Computed values

Task: estimate the the study of adsorption in BEEF-vdW (on RPBE's structures) result for the (110) surface of Fe5Al8 (space group I-43m).
Answer: spread of the adsorption energy of N over BEEF-vdW's ensemble 0.46 eV

Task: estimate the the study of adsorption in BEEF-vdW (on RPBE's structures) result for the (10-17) surface of Fe4CoAl2 (space group R-3m) (slab: large).
Answer: spread of the adsorption energy of N over BEEF-vdW's ensemble 0.35 eV

Task: estimate the the study of adsorption in BEEF-vdW (on RPBE's structures) result for the (100) surface of Cr3Si (space group Pm-3n).
Answer: spread of the adsorption energy of N over BEEF-vdW's ensemble 0.14 eV